{"compound": "free-standing (101) slab of polar orthorhombic (Pca21) ZrO2 with 8 cation layers", "system": "polarization along c, H2O adsorbed on both sides, 3 per side per 37 Å² surface cell", "method": "one-shot HSE06 on r²SCAN+rVV10 orbitals and geometries", "remark": "not checked against measurements; includes the effect of the field from its faces' net charge; it may have no barrier to the lower form; only metastable", "slab energy in excess of the bulk crystal and free H2O at 0 K, divided by the total area of both surfaces [J m-2]": 0.082, "formation energy relative to monoclinic P21/c bulk and gas-phase H2O at 0 K [meV per cation]": 86.2}
{"compound": "protolytic elimination of HCl from SiH2ClOCH3 + CH3OH to form SiH2(OCH3)2 in the gas phase", "method": "ωB97X-D3(BJ)", "entropy of the singlet transition state relative to the separated reactants at 298 K and 1 bar [J/(mol K)]": -177.9, "ΔZPVE from the separated reactants to the singlet TS [kJ mol⁻¹]": 4.9}
{"compound": "amorphous Ga-Zn oxide (Ga:Zn = 1:1)", "system": "O atom (bonded to 1 Ga and 2 Zn; 3.44 Å from the defect) at an O vacancy with one H 3.9 Å away (charge -1; as H on metal; the missing O was bonded to 3 Ga; the metals nearest to the vacant site are Ga at 1.3 Å, Ga at 1.5 Å, Zn at 1.8 Å, Zn at 3.2 Å and Zn at 3.3 Å)", "method": "r2SCAN meta-GGA", "remark": "not checked against measurements; a learned potential made the glass; metals trap two of the electrons; without the cell's charged background, about 0.2 eV higher per unit of positive charge; with the core hole its sign may differ", "initial-state oxygen 1s core-electron binding energy minus its mean value in the film without defects [eV]": -0.81, "O 1s binding energy shift in the initial-state approximation, relative to the same atom without the defect [eV]": -0.44}
{"compound": "single As vacancy near where Al2O3 meets the Ga-terminated (001) face of GaAs", "system": "GaAs side of interface 1 (upper cation-terminated (001) face, against Al2O3), 1.7 Å deep, coordinated by 4 Ga", "method": "HSE06 hybrid DFT", "remark": "one site in one model", "total spin magnetisation in charge state -1 [μ_B]": 0.00, "shortest Ga-Ga distance across the vacancy in charge state -1 [Å]": 2.54}
{"compound": "tetragonal Nb4N3", "space_group": "I4/mmm, #139", "system": "vanadium interstitial defect", "method": "r2SCAN meta-GGA", "partial charge on vanadium from Bader analysis [e]": 0.51, "magnetic moment on the V atom [μ_B]": 0, "relaxation volume [Å³]": 13.9, "closest V-N contact [Å]": 2.17, "closest V-Nb contact [Å]": 2.25}
{"compound": "gaseous W(PF3)4", "system": "name: tetrakis(trifluorophosphine)tungsten", "method": "ωB97M-V//ωB97X-D3(BJ)", "cation relaxation energy (E_relaxed − E_neutral geometry) [eV]": -0.67, "energy change on structural relaxation of the anion after vertical electron attachment [eV]": -0.31}
{"compound": "gaseous InBr2I", "system": "name: dibromoiodoindium", "method": "binary-encounter-Bethe (BEB) theory on G0W0 levels//ωB97X-D3(BJ)", "remark": "not checked against measurements", "total ionization cross section at an incident electron energy of 100 eV [Å²]": 16.3, "total ionization cross section at an incident electron energy of 200 eV [Å²]": 12.4, "total ionization cross section at an incident electron energy of 500 eV [Å²]": 7.13, "total ionization cross section at an incident electron energy of 1000 eV [Å²]": 4.30}
{"compound": "In-Zn-O in the amorphous phase (In:Zn at. ratio 1:5)", "system": "O atom (bonded to 1 In and 3 Zn; 2.54 Å from the defect) at an O vacancy holding one H (charge -1; as H on metal; the missing O was bonded to 1 In and 3 Zn; nearest metals Zn at 1.7 Å, Zn at 1.9 Å, In at 2.1 Å, Zn at 2.6 Å and Zn at 2.9 Å)", "method": "HSE06 on r²SCAN geometries", "remark": "such values missed their lab check; a learned potential made the glass; it may ionize in a larger cell; metals trap two of the electrons, and in HSE06 such forms are almost never as stable as charge +1", "¹⁷O quadrupole coupling constant (C_Q) [MHz]": 2.45}
{"compound": "SiH2I2(ads) → SiH2I(ads) + I(ads) over I-precovered (5.2 per nm²) Ni/Si-terminated NiSi(111)", "system": "slab cell with a surface area of 1.16 nm²", "method": "rev-vdW-DF2", "remark": "the surface itself rearranges", "r(I···Si) of the scissile bond in the transition structure [Å]": 2.75, "ν_imag of the transition state (magnitude, slab frozen) [cm⁻¹]": 117, "net Bader charge of the adsorbate at the transition state [e]": -0.07, "zero-point energy contribution to the forward activation barrier [eV]": -0.03}
{"compound": "β-Si3N4(0001) with 6.0 NH2/nm² and 6.0 NH/nm²", "system": "band of the wag of NH2 bonded to Si (mixed with the Si-N stretch of NH2 bonded to Hf and Si; one mode per cell) at the reacting site after the step N-H* + N-Hf(NH2)3* → (N)2Hf(NH2)2* + NH3 (earlier: HfCl4 binds at N-H and loses Cl as HCl, then NH3 replaces the grafted group's Cl with NH2, releasing HCl (three times)), 1.5 nm² per periodic cell", "method": "r²SCAN+rVV10", "remark": "such values missed their lab check in r2SCAN+rVV10; the product may have lower forms", "harm. freq. [cm⁻¹]": 745}
{"compound": "Si(100)-(2×1), with one H on each dimer atom", "system": "surface Si atom (bonded to 3 Si, and to Ni of the adsorbate; 0.1 Å below the adsorbate-free surface's top heavy atom) beside the adsorbed product of the step Si-H* + Ni(acac)2 → Si-Ni(acac)* + Hacac, coverage 0.85 per nm²", "method": "r²SCAN+rVV10", "remark": "the product may have lower forms", "shortest Si–Si bond [Å]": 2.33, "longest Si–Si bond [Å]": 2.44, "silicon–nickel bond distance to the adsorbate [Å]": 2.11}
{"compound": "perovskite SrTiO3:Ca (4 Ca_Sr per 8 f.u.)", "system": "one special quasirandom structure, (111) film biaxially strained by -2%, space group P1, pseudocubic a ≤ b ≤ c", "method": "DFT (PBEsol)", "remark": "not checked against measurements", "lattice parameter a [Å]": 3.817, "length of lattice vector b [Å]": 3.822, "cell length c [Å]": 3.831, "V_f.u. [Å³]": 55.85}
{"compound": "α-cristobalite SiO2(101) with single silanols (one OH per surface Si) at 4.9 per nm²", "system": "reaction O-VOCl2* + H → O-VOCl* + HCl (ligand's removal by a hydrogen atom; following O-H* + VOCl3 → O-VOCl2* + HCl; the grafted V is bonded to one O of the surface), in-plane supercell area 1.63 nm²", "method": "transition-state theory on HSE06-D3(BJ)//r²SCAN+rVV10", "remark": "not checked against measurements", "log10 of the rate in s⁻¹ per unoccupied site for gas-phase reactant at 1 Torr crossing the barrier at 100 °C": 5.0, "log10 of the rate in s⁻¹ per unoccupied site for gas-phase reactant at 1 Torr crossing the barrier at 200 °C": 5.3, "log10 of the rate in s⁻¹ per unoccupied site for gas-phase reactant at 1 Torr crossing the barrier at 300 °C": 5.5, "log10 of the rate in s⁻¹ per unoccupied site for gas-phase reactant at 1 Torr crossing the barrier at 400 °C": 5.6}
{"compound": "tetragonal Ru2Al3", "space_group": "I4/mmm, #139", "system": "tin diffusion by exchange with a vacancy, initial configuration Sn on Ru site plus V(Ru), ground-state pair has Sn shifted to the Al site", "method": "r2SCAN meta-GGA", "remark": "this method missed its lab check; an upper bound", "activation energy of diffusion at a fixed vacancy concentration [eV]": 3.06}
{"compound": "regular Zn atom (as a self-trapping site) near the interface of amorphous Al2O3 on amorphous InGaZn4O7", "system": "0.4 Å into the amorphous InGaZn4O7 from interface 2, at a site bonded to 4 O, Fermi level at the VBM of amorphous InGaZn4O7", "method": "HSE06 hybrid DFT", "remark": "one site in one model; not checked against measurements", "E_f(q = 0) relative to the neutral as-built site [eV]": 0.00}
{"compound": "rutile germanium dioxide", "space_group": "P4_2/mnm, #136", "system": "point defect Al_Ge, q = -1", "method": "PBEsol (partly with r²SCAN force constants) + T-matrix", "remark": "not checked against measurements; the defect's scattering is probably a little low; a charged defect's resonance can depend on the cell's size", "ν_res, lowest resonant scattering frequency of phonons, sharp or broad, from phase shifts [THz]": 6.0}
{"compound": "InAs", "space_group": "F-43m", "system": "in tension along [211], other stresses relaxed", "method": "HSE06 on r²SCAN geometries", "remark": "on a coarse k-mesh that may miss the band edges", "bandgap at the r2SCAN peak stress [eV]": 0.00}
{"compound": "inward diffusion of F at the Si/Ti-terminated C54-TiSi2(131) surface", "system": "axes a < b < c, the most weakly bound atom of an adsorbed layer of 9.5 F atoms/nm² (7 per cell), with the others left on the surface, from its most stable site on the surface to that up to 2.15 Å deep", "method": "RPBE + harmonic transition-state theory on rescaled rev-vdW-DF2 geometries and vibrations", "remark": "not checked against measurements; metastable, as a structure with a displaced host atom lies lower; rough, as the saddle is mainly a motion of other atoms; the saddle leads to a state with another adatom moved", "log₁₀ rate constant (s⁻¹) at 200 °C": -23.0, "log₁₀ rate constant (s⁻¹) at 300 °C": -16.8, "log₁₀ rate constant (s⁻¹) at 400 °C": -12.5}
{"compound": "Ti_Ni substitutional defect at the Σ5 (310)[001] symmetric tilt GB in NiSi2 (fluorite)", "system": "one segregated atom for every 0.92 nm² of boundary", "method": "RPBE", "remark": "not checked against measurements; may depend strongly on the coverage; the fracture surfaces are metastable; the cut leaves faces that lie above the crystal's plain ones", "Rice-Wang change in work of separation per solute atom, solute at its most stable site on either fracture surface (negative if embrittling) [eV]": 0.05}
{"compound": "formation of SiF4 and AsH3 from HF and SiF3(AsH2) in aqueous solution", "system": "undissociated solutes at 1 mol L⁻¹ in pure water, no explicit solvent molecules", "method": "r²SCAN-D4/SMD//B3LYP-D4", "remark": "checked against only a few measurements; the continuum hydrates HF too weakly", "reaction free energy at 25 °C [kJ mol⁻¹]": -97.6}
{"compound": "a single W adatom at an A step (with a square microfacet) of Ir(111)", "method": "DFT (PBEsol)", "remark": "the same calculation in r2SCAN+rVV10 missed its lab check on barriers", "E_d on the upper terrace (hop mechanism) [eV]": 0.669, "diffusion barrier for hopping along the lower step edge [eV]": 1.315, "E_hop for descent over the step (from the upper edge) [eV]": 1.272, "additional step-edge barrier for hopping down, taken as descent saddle energy minus terrace saddle energy [eV]": 0.425, "interlayer diffusion barrier by the exchange (push-out) mechanism, from the upper step edge [eV]": 0.642, "Schwoebel barrier for exchange at the step edge (descent saddle less terrace saddle) [eV]": -0.205}
{"compound": "monoclinic hafnium oxide", "system": "F_O-Si_Hf complex, charge 0, spin 1/2, on the O site with 3 Hf at a mean 2.08 Å, about C1 symmetry, nucleus: F with 2 Hf at 2.07 to 2.19 Å, part of the defect, 2.54 Å from the atom with the most spin", "method": "PBEsol on HSE06 geometries", "remark": "in a test radical the isotropic part was over 25% off the all-electron value", "Fermi contact hyperfine constant for ¹⁹F [MHz]": 335, "¹⁹F dipolar hyperfine coupling T (A∥ = A_iso + 2T) [MHz]": 33.6}
{"compound": "Si vacancy with added 4 H near the interface of pseudomorphic Si0.75Ge0.25 on Si(001)", "system": "z = 3.4 Å into Si, with z = 0 at interface 1", "method": "HSE06 hybrid DFT", "remark": "one site in one model; not checked against measurements", "binding energy (positive if bound) relative to 4 separate atoms of interstitial H 6.8 Å into the Si (Fermi level at the CBM of Si0.75Ge0.25) [eV]": 7.39}
{"compound": "hexagonal aluminum nitride (AlN)", "space_group": "P6_3mc, #186", "system": "brittle cleavage along a (10-10) sheet of S solutes occupying N lattice sites, wurtzite-type, S sheet concentration 1.62 nm⁻², i.e. 1 per 4 (1×1) cells of the plane, no net charge, original interplanar gap of 1.79 Å at the cut, each half ending in Al and N, S at the surface following cleavage and relaxation", "method": "r2SCAN meta-GGA", "partial charge on sulfur from Bader analysis [e]": -1.61, "closest S-Al contact [Å]": 2.251, "z(S) − z(topmost host atom) [Å]": 0.37, "magnetic moment on the S atom [μ_B]": 0.02}